Compound & System & Functional & Remark & Average Mg polar off-centering along a [Å] & Mean Mg polar displacement ⟨ub⟩ [Å] & avg. Mg polar shift ∥ c [Å] & Ionic polarization calculated from formal charges [μC cm⁻²] \\
\hline
rock-salt MgO with 1 Be for Mg in 16 formula units & (001) film at -2% biaxial strain, space group Cm, pseudocubic axes a ≤ b & LDA & not checked against measurements; includes local shifts around the defects & 0.010 & 0.010 & 0.019 & 9.0 \\
a (110) superlattice of rock-salt MgO and BeO & 4 and 2 cation planes in turn, stress-free, space group P21, pseudocubic axes a ≤ b & LDA & not checked against measurements & 0.000 & 0.000 & 0.160 & 47.1 \\
rocksalt MgO with 2 Mg replaced by Be in a supercell of 16 formula units & one quasi-random cell, (001) film clamped to the lattice of VN, space group P1, pseudocubic axes a ≤ b & LDA & not checked against measurements; includes local shifts around the defects & 0.017 & 0.005 & 0.032 & 17.8 \\
rocksalt MgO with 3 Mg replaced by Be in a supercell of 16 formula units & stress-free monoclinic Cm phase, most stable ordering found, pseudocubic frame with a ≤ b ≤ c & LDA & not checked against measurements; includes local shifts around the defects & 0.023 & 0.055 & 0.055 & 31.2 \\
rocksalt MgO with 2 Mg replaced by Be in a supercell of 16 formula units & one quasi-random cell, (111) film at 0% biaxial strain, space group Cm, pseudocubic axes a ≤ b ≤ c & r2SCAN+rVV10 & not checked against measurements; includes local shifts around the defects & 0.026 & 0.026 & 0.011 & 19.7 \\
rocksalt MgO with 1 Mg replaced by Be in a supercell of 16 formula units & (001) film clamped to the lattice of VN, space group Cm, pseudocubic axes a ≤ b & r2SCAN+rVV10 & not checked against measurements; includes local shifts around the defects & 0.012 & 0.012 & 0.020 & 10.1 \\
rocksalt MgO with 4 Mg replaced by Be in a supercell of 16 formula units & one quasi-random atomic arrangement, (001) film strained -1% along both in-plane directions, symmetry P1, pseudo-cubic axes ordered a ≤ b & LDA & not checked against measurements; includes local shifts around the defects & 0.037 & 0.042 & 0.073 & 48.5 \\
rocksalt MgO with 4 Mg replaced by Ca in a supercell of 16 formula units & one SQS supercell relaxed to zero stress, P1 symmetry, pseudocubic a ≤ b ≤ c & PBEsol & not checked against measurements; includes local shifts around the defects & 0.000 & 0.001 & 0.001 & 0.1 \\
rocksalt MgO with 4 Mg replaced by Be in a supercell of 16 formula units & one quasi-random cell, (001) film clamped to the lattice of TiN, space group P1, pseudocubic axes a ≤ b & PBEsol & not checked against measurements; includes local shifts around the defects & 0.050 & 0.055 & 0.070 & 51.2 \\
rock-salt MgO with 6 Be for Mg in 16 formula units & lowest arrangement found, stress-free, space group P1, pseudocubic axes a ≤ b ≤ c & r2SCAN+rVV10 & not checked against measurements; the rock-salt cell is probably only metastable; the rock-salt cell is far from its ideal form; includes local shifts around the defects & 0.219 & 0.216 & 0.089 & 17.3 \\
rocksalt MgO with 8 Mg replaced by Ca in a supercell of 16 formula units & one SQS supercell relaxed to zero stress, P1 symmetry, pseudocubic a ≤ b ≤ c & r2SCAN+rVV10 & not checked against measurements; includes local shifts around the defects & 0.011 & 0.002 & 0.004 & 1.0 \\
rocksalt MgO with 1 Mg replaced by Be in a supercell of 16 formula units & (111) film clamped to the lattice of TiN, space group Cm, pseudocubic axes a ≤ b ≤ c & LDA & not checked against measurements; includes local shifts around the defects & 0.017 & 0.017 & 0.017 & 11.1 \\
B1-MgO/B1-BeO (110) superlattice & 3 and 1 cation planes in turn, stress-free, space group Pm, pseudocubic axes a ≤ b & PBEsol & not checked against measurements & 0.030 & 0.030 & 0.121 & 53.7 \\